PBE predicts that SrCoSi3 in No. 107 (compare: mixture) has an Eg (PBE) of 0.00 eV.

r2SCAN gives LiRh6B4 in No. 187 a V/N of 10.9 Å^3/atom.